ordered Cs$_{0.25}$Rb$_{0.75}$O in No. 5 was studied in GAM (remark: doubtful: it includes the strain energy of another functional's geometry), where its formation energy referenced to the Cmce phases of CsO and RbO equals 5.138 meV/atom.